First-principles data

Compound  Symmetry  Method  Result
Ti$_{2}$Pt$_{3}$Zn  No. 12  r2SCAN  number of electrons in occupied 3d states per Ti atom 2.9; centroid of the occupied Ti 3d PDOS (E$_{F}$ = 0) -2.46 eV; number of electrons in occupied 5d states per Pt atom 9.0; centroid of the occupied Pt 5d PDOS (E$_{F}$ = 0) -4.21 eV; number of electrons in occupied 3d states per Zn atom 10; centroid of the occupied Zn 3d PDOS (E$_{F}$ = 0) -7.72 eV
Ga$_{3}$Sn  No. 139  r2SCAN  number of electrons in occupied 4s states per Ga atom 1.4; centroid of the occupied Ga 4s PDOS (E$_{F}$ = 0) -5.07 eV; number of electrons in occupied 4p states per Ga atom 1.7; centroid of the occupied Ga 4p PDOS (E$_{F}$ = 0) -4.19 eV; number of electrons in occupied 5s states per Sn atom 1.4; centroid of the occupied Sn 5s PDOS (E$_{F}$ = 0) -6.61 eV